Simulation summary

At the r²SCAN+rVV10 on r²SCAN geometries level, interstitial Mg in borosilicate glass at 4 B : 15 Si (total cell charge 0, mean over cells of the lowest-energy site) (remark: not checked against measurements; the glass is a bond-switching model) shows an incorporation energy with respect to bulk Mg of 0.73 eV and a solution energy relative to an isolated Mg atom of -1.08 eV. According to PBEsol on r²SCAN geometries, Ta on Si's site in RuSi (Pm-3m) (rich limits set by the pure elements or spontaneous vacancies, ignoring other compounds) (remark: not checked against measurements; may not be converged with the cell's size) has a Ta impurity formation energy in the Ru-rich limit, referenced to bulk Ta of 0.20 eV and a Ta impurity formation energy in the Si-rich limit, referenced to bulk Ta of 1.12 eV. According to r²SCAN+rVV10 on rescaled r²SCAN geometries, F bound to the V vacancy in VN (P-6m2) (2 V and 4 N around the F atom, energy to form the vacancy counted, F2 gas as the F source, removed V placed in a pure V reservoir) (remark: not checked against measurements) has a solution energy without ZPE correction of 4.27 eV and a ZPE-corrected solution energy (ZPE from r2SCAN) of 4.34 eV. At the DFT-r2SCAN level, an V atom inserted into amorphous ZrB2 (relaxed from the largest voids, site-averaged) (remark: not checked against measurements; a learned potential made the glass) shows an incorporation energy with respect to bulk V of 0.19 eV.